DFT results

At the r2SCAN ΔSCF on r2SCAN+rVV10 geometries level, a surface Zr atom (bonded to 6 O, and to N of the adsorbate; 1.4 Å below the adsorbate-free surface's top heavy atom; one of 2 alike) beside intact adsorbed Ti(NMe2)4 on hydroxyl-covered monoclinic ZrO2(-111) with a bridging OH density of 4.5 × 10¹⁴ cm⁻² (adsorbed at an areal density of 0.75/nm²) (remark: its lab check passed, but had no case like this; a bond of the surface opens; less sure for a transition metal in a compound) shows a core-level Zr 3d5/2 binding-energy shift (relative to the substrate's own line) of -0.28 eV, an initial-state part of the Zr 3d5/2 shift (relative to the substrate's own line) of -0.27 eV and a final-state (screening) part of the Zr 3d5/2 shift (relative to the substrate's own line) of -0.01 eV.